First-principles data

4H-SiC, doped with 10^20.3 cm⁻³ Al, grown at 2100 °C with anion share 1 by r²SCAN → log₁₀ of the valence-band hole concentration in cm⁻³ 20.11, base-10 logarithm of the compensating charge per cubic centimeter 16.06, thermodynamic supersaturation -0.262 eV